According to r²SCAN+rVV10, ordered UAs0.5P0.5 (space group R-3m) has a magnetic moment per atom of 0.0 μB per atom.

At the r²SCAN+U level, tin tungstate (SnWO4) (space group Cmcm) shows a magnetic moment per atom of 0.0 μB per atom.

At the DFT-r2SCAN level, Ca8Mg7Ni2 (space group I4/mmm) shows a magnetic moment per atom of 0.0 μB per atom.

At the HSEsol level, NaCs2SbCl6 double perovskite (space group Fm-3m) shows a magnetic moment per atom of 0.0 μB per atom.